formula & space group & functional & mean radius of the first coordination shell around the germanium site [angstrom] \\
\hline
ordered GeSe$_{0.5}$Te$_{0.5}$ & Cm & r2SCAN+rVV10 & 2.626 \\